Formula	System	Functional	Lowest Wiberg bond order from Ru to the ligand's phenolic O	Highest Wiberg bond order from Ru to the ligand's phenolic O
[Ru(C6H4O2)3]³⁻(aq)	octahedral, doublet, ligand bound by 6 phenolic O; ligand, in any protonation state: catecholate	ωB97M-V/SMD//B3LYP-D4 with no outer waters	0.36	0.45